According to DD-r²SCAN, interstitial Li in monoclinic HfO2 (space group P21/c) (net spin 1 μB at charge 0 and 0 μB at charge -1) (remark: one charge is never the lowest (negative U); such barriers missed their lab check, and real ones can be far lower) has a classical capture barrier from the configuration-coordinate curves (electron capture at charge 0) of 0.01 eV and a Marcus capture barrier (electron capture at charge 0) of 0.02 eV.